crystal; functional; remark; result
amorphous Ge19Ga13S68; r2SCAN+D3; a learned potential made the glass; formation energy -0.348 eV/atom
44.2Ta₂O₅-32.7Bi₂O₃-23TiO₂ glass (mol%); r2SCAN with HSE06's shift; a learned potential made the glass; "computed Tauc gap 4.11 eV; refractive index at 633 nm 2.247"
Sb₅₀Te₅₀ glass; r2SCAN with HSE06's shift; a learned potential made the glass; refractive index at 1550 nm 5.247
56ZnO-30GeO₂-14SnO₂ glass (mol%); r2SCAN with HSE06's shift; a learned potential made the glass; refractive index at 633 nm 1.940
76.5HfO₂-23.5La₂O₃ glass (mol%); r2SCAN meta-GGA; a learned potential made the glass; static dielectric constant 22.1
Ge₁₄Se₃₆S₅₀ glass; r2SCAN+rVV10; a learned potential made the glass; "density 3.175 g/cm³; Young's modulus 12.4 GPa; mean coordination 2.28; mean bond length 2.244 Å; formation energy -0.0458 eV/atom"
51.9SiO₂-21.5Y₂O₃-17.8Ta₂O₅-8.9Al₂O₃ glass (mol%); a learned potential; -; "density 4.641 g/cm³; number density 72.14 atoms/nm³; mean coordination of the cations 5.207"
39.3La₂O₃-35.4Al₂O₃-25.3SiO₂ glass (mol%); r2SCAN meta-GGA; a learned potential made the glass; formation energy -3.382 eV/atom
amorphous Ta87Zr13 oxide; r2SCAN with HSE06's shift; a learned potential made the glass; "computed Tauc gap 4.72 eV; refractive index at 633 nm 2.112"
Hf₀.₄₃Si₀.₂₉Al₀.₂₈O₀.₈₅₄N₀.₆₇₁ glass; r2SCAN+rVV10; a learned potential made the glass; "density 6.445 g/cm³; Young's modulus 169 GPa; mean coordination of the cations 4.97; mean bond length 1.969 Å; formation energy -2.46 eV/atom"
71.8TiO₂-19.2Nb₂O₅-9Bi₂O₃ glass (mol%); r2SCAN with HSE06's shift; a learned potential made the glass; "computed Tauc gap 3.86 eV; refractive index at 633 nm 2.377"
Ag₁₈Si₂₅S₅₇ glass; r2SCAN with HSE06's shift; a learned potential made the glass; refractive index at 1550 nm 2.195
amorphous Zn50Si23W20Mg7 oxide; r2SCAN meta-GGA; a learned potential made the glass; static dielectric constant 10.4
Si₁₆B₁₄N₃₂H₃₈ glass (ρ = 2.545 g/cm³); r2SCAN with HSE06's shift; "a learned potential made the glass; this method failed a lab check: refractive index"; refractive index at 633 nm 2.099
amorphous Ta38Si37Y25 oxynitride with 29% N; a learned potential; -; "density 5.581 g/cm³; number density 72.90 atoms/nm³; mean coordination of the cations 5.21"
66.7SiO₂-29.3B₂O₃-4K₂O glass (mol%); r2SCAN with HSE06's shift; a learned potential made the glass; "computed Tauc gap 7.80 eV; refractive index at 633 nm 1.478"